{"formula": "CaScMg", "sg": "P4/nmm", "xc": "DFT (r2SCAN)", "distance between the nearest scandium and magnesium atoms [Å]": 3.12, "distance between the nearest calcium and magnesium atoms [Å]": 3.44}
{"formula": "Pb2CdBr6", "sg": "P-3", "xc": "r²SCAN+rVV10", "average atomic basin volume of lead from Bader analysis [Å³]": 26.6, "average atomic basin volume of cadmium from Bader analysis [Å³]": 17.3, "average atomic basin volume of bromine from Bader analysis [Å³]": 35.1}
{"formula": "CaCrSi4O10", "sg": "P4/ncc", "xc": "r²SCAN+U", "net magnetization [μ_B/atom]": 0.00}
{"formula": "La3Ni8Zn3", "sg": "Immm", "xc": "DFT (r2SCAN)", "La 5d projected DOS at the Fermi level (states/eV per La atom)": 0.65, "La 4f projected DOS at the Fermi level (states/eV per La atom)": 0.058, "Ni 3d projected DOS at the Fermi level (states/eV per Ni atom)": 0.58, "Zn 3d projected DOS at the Fermi level (states/eV per Zn atom)": 0.012}